| Crystal | System | Theory | Remark | Transition-state energy (relative to the separated reactants) [eV] | Activation barrier (from the adsorbed state) [eV] | Shift of the transition-state energy by the inhibitor (inhibited less uninhibited surface, each at its best site) [eV] | Reaction energy (from the separated reactants to the adsorbed products) [eV] | Reaction energy (from the separated reactants to the separated products) [eV] |
|---|---|---|---|---|---|---|---|---|
| amorphous Al₂O₃ with 7.2×10¹⁴ OH/cm² | reaction O-H* + MoCl5 → O-MoCl4* + HCl at a full inhibitor layer of iodoethane (bound by EtI + H* → C2H5* + HI; 4.5 per nm²), less one molecule per cell,, in-plane cell area 1.11 nm² | HSE06-D3(BJ)//r²SCAN+rVV10 | not checked against measurements; one patch of a glass that a learned potential made; the slab has a lower form | -0.19 | 0.65 | 1.26 | -1.24 | -0.99 |